| Formula | Symmetry | Case | Functional | κph ∥ c (300 K, BTE, r2SCAN) [W/(m K)] | experiment |
|---|---|---|---|---|---|
| cubic thorium antimonide Th3Sb4 | I-43d | temperature: 300 | r2SCAN | 2.78 | thermal conductivity 7.48 W/(m K) |
| CaCo4Sn2Sb10 | P1 | temperature: 300 | r2SCAN+rVV10 | 3.92 | - |
| tetragonal yttrium silver telluride YAgTe2 | P-42_1m | temperature: 300 | r2SCAN+rVV10 | 1.14 | - |
| orthorhombic Cs1 Dy1 S4 Si1 | P2_12_12_1 | temperature: 300 | r2SCAN+rVV10 | 0.99 | - |
| trigonal S1 Te4 | P3_221 | temperature: 300 | r2SCAN+rVV10 | 1.71 | - |
| rhombohedral calcium nickel cobalt oxide CaNiCo2O6 | R-3 | temperature: 300 | r2SCAN+rVV10 | 9.17 | - |
| tetragonal beryllium platinum sulfide Be2PtS3 | P-4m2 | temperature: 300 | r2SCAN | 13.92 | - |
| cubic BeAl2O4 (beryllium aluminate) | Fd-3m | temperature: 300 | r2SCAN | 35.00 | BeAl2O4 (Pnma): thermal conductivity 23 W/(m K) (single crystal, undoped) |
| monoclinic rubidium thallium cadmium selenide RbTlCdSe3 | Cc | temperature: 300 | r2SCAN+rVV10 | 0.25 | - |
| wurtzite beryllium selenide | - | temperature: 300 | r2SCAN+rVV10 | 83.93 | - |
| rhombohedral Al3 Be4 C7 N3 Si5 | R3m | temperature: 300 | r2SCAN+rVV10 | 63.44 | - |
| orthorhombic zinc gallium tin arsenide ZnGaSnAs3 | C222_1 | temperature: 300 | r2SCAN+rVV10 | 20.53 | - |
| Cs2PdC2 | P-3m1 | temperature: 300 | r2SCAN | 11.43 | - |
| orthorhombic rubidium tin oxide Rb4SnO4 | P2_12_12_1 | temperature: 300 | r2SCAN | 0.47 | - |
| rhombohedral As2 Ga1 Ge1 Li1 Si4 | R3m | temperature: 300 | r2SCAN+rVV10 | 5.34 | - |
| CaTiPd2Bi2 | I-42d | temperature: 300 | r2SCAN | 3.19 | - |
| Ca3Sb2 | Pnma | temperature: 300 | r2SCAN | 1.36 | - |
| KBa2CaHf3TaO12 | P1 | temperature: 300 | r2SCAN | 1.99 | - |
| orthorhombic Al1 Ge1 N4 P1 | I2_12_12_1 | temperature: 300 | r2SCAN | 75.58 | - |
| monoclinic Mg1 N1 O5 Si2 Y1 | C2 | temperature: 300 | r2SCAN | 9.78 | - |
| K2NiF6 | P-3m1 | temperature: 300 | r2SCAN | 0.77 | - |
| rhombohedral As2 Cl2 Zn1 | R-3m | temperature: 300 | r2SCAN+D4 | 0.37 | - |
| PdBr2 | Pnnm | temperature: 300 | r2SCAN+rVV10 | 6.85 | - |
| tetragonal Al2 Ge1 N4 Zn1 | I-42m | temperature: 300, grain: 20 | r2SCAN | 74.76 | - |